{"compound": "tetragonal NiTi2(100)", "space_group": "I4/mmm", "system": "t_film = 13.4 Å", "method": "DFT-r2SCAN", "work function φ [eV]": 3.54}
{"compound": "rhombohedral Ga4Co3(0001)", "space_group": "R-3m", "system": "t_film = 19.2 Å", "method": "DFT-PBEsol", "work function φ [eV]": 4.76}
{"compound": "Au4HfSc", "system": "(010)-oriented slab, thickness ≈ 9 Å, indexed as {100} in the underlying tetragonal cell, Pt substituted for the outermost Au", "method": "DFT-r2SCAN", "work function φ [eV]": 4.20}
{"compound": "trigonal Nb2ZrHfN4(11-20)", "space_group": "P3m1", "system": "t_film = 4.6 Å", "method": "DFT-PBEsol", "work function φ [eV]": 3.84}
{"compound": "IrRhCo2", "space_group": "I-4m2", "system": "(100) surface, 5.4 Å film", "method": "DFT-PBEsol", "work function φ [eV]": 5.14}
{"compound": "Mn2Fe3Pt2Ni3", "space_group": "P4mm", "system": "(110) surface, 3.7 Å film", "method": "DFT-PBEsol", "remark": "not the ground state", "work function φ [eV]": 4.81}
{"compound": "monoclinic ZrHf2Sc3N6(010)", "space_group": "C2/m", "system": "t_film = 4.8 Å", "method": "DFT-r2SCAN", "work function φ [eV]": 2.87}
{"compound": "hexagonal InTi6Sb2(10-10)", "space_group": "P-62m", "system": "t_film = 12.5 Å", "method": "DFT-r2SCAN", "work function φ [eV]": 3.95}
{"compound": "KPtF6", "space_group": "R-3m", "system": "(11-20) surface, 11.4 Å film", "method": "DFT-HSE06", "work function φ [eV]": 9.33}
{"compound": "cubic CoRuTiGe(110)", "space_group": "F-43m", "system": "t_film = 8.4 Å", "method": "DFT-HSE06", "remark": "doubtful", "work function φ [eV]": 4.14}
{"compound": "L21 AlRh2Mn(110)", "system": "t_film = 8.4 Å", "method": "optB86b-vdW", "work function φ [eV]": 4.87}
{"compound": "La4Y4Sc", "space_group": "I4/mmm", "system": "(100) surface, 10.6 Å film", "method": "DFT-HSE06", "work function φ [eV]": 3.04}
{"compound": "W2MoVO8", "system": "(010) film, about 10 Å thick (on the ordered crystal's own axes), with Se for the outermost O", "method": "DFT-PBEsol", "remark": "doubtful", "work function φ [eV]": 4.67}
{"compound": "InAg2", "system": "(101)-oriented slab, t_film ≈ 8 Å, surface ∥ parent {610}_cubic, outermost In → Sn", "method": "DFT-r2SCAN", "work function φ [eV]": 4.41}
{"compound": "tetragonal SnIn(110)", "space_group": "I41/amd", "system": "t_film = 5.1 Å", "method": "DFT-HSE06", "work function φ [eV]": 4.17}
{"compound": "HfFeRhAl", "system": "(110) film, about 9 Å thick, with Ga for the outermost Al", "method": "DFT-r2SCAN", "remark": "doubtful", "work function φ [eV]": 4.25}